We ran r²SCAN on La<sub>2</sub>Ba<sub>2</sub>O<sub>5</sub> [P2<sub>1</sub>/c] (+1.5% equibiaxial strain in (001), other strain components zero) (remark: doubtful) and found that its effective mass of electrons is 0.76 m_0. We ran RPA@r2SCAN on CoGaO3 [P63/mmc] and found that its ΔE<sub>f</sub> is -1.5 eV atom⁻¹. We ran LDA on VS<sub>2</sub> [P-6m2] and found that its density of states within about 0.2 eV of the Fermi energy is 0.951 states/eV per atom, its spin polarization ratio near the Fermi energy is -3.13 % and its highest spin moment of any atom is 0.153 Bohr magnetons. When Ni<sub>4</sub>Fe<sub>3</sub>Co [P4/mmm] (shear strain of +4.5% between the [100] and [001] directions) is calculated with SOGGA, the magnetic moment is 1.5 μB per atom.